| Crystal | Theory | R(Zn-I), central atom-ligand [Å] | IAO charge on the central Zn [e] | net atomic charge of the central zinc atom by Bader partitioning [e] |
|---|---|---|---|---|
| gaseous ZnI | PBE0-D3(BJ) | 2.491 | 0.66 | 0.42 |